Within r²SCAN+rVV10, a surface Ge atom (bonded to H, Si and Ge, and to Al of the adsorbate; 0.2 Å above the adsorbate-free surface's top heavy atom) beside reacted AlMe3 (split into C2H6Al (on Ge) and CH3 (on Si)) on Si0.5Ge0.5(100)-(2×1), with one H on each dimer atom (coverage 0.82 per nm²) (remark: one random arrangement of the alloy; other products may be lower) is found to have an internuclear distance of the germanium-hydrogen bond of 1.55 Å, an internuclear distance of the germanium-silicon bond of 2.41 Å, a Ge–Ge bond length of 2.46 Å and a d(Ge–Al_ads) of 2.49 Å.

A Ge atom (bonded to 2 H, and to 3 Cu of the surface) of intact adsorbed GeH2 on bare Cu(111) (coverage 1.14 per nm²) was studied in r²SCAN+rVV10 (remark: at best metastable, as a reacted form is lower), where its internuclear distance of the germanium-hydrogen bond equals 1.73 Å, its distance from Ge to the nearest surface Cu atom equals 2.41 Å, its longest adsorbate–surface Ge–Cu bond equals 2.55 Å and its height z (z = 0 at the top heavy atom of the adsorbate-free surface) equals 2.0 Å.

A Ge atom (in GeH; bonded to H, and to 3 Co of the surface) of reacted GeH4 (split into GeH (on Co) and 3 × H (on Co)) on pristine cobalt (0001) substrate (coverage 1.19 per nm²) was studied in r²SCAN+rVV10 (remark: other products may be lower), where its internuclear distance of the germanium-hydrogen bond equals 1.53 Å, its distance from Ge to the nearest surface Co atom equals 2.28 Å, its longest adsorbate–surface Ge–Co bond equals 2.30 Å and its height z (z = 0 at the top heavy atom of the adsorbate-free surface) equals 1.9 Å.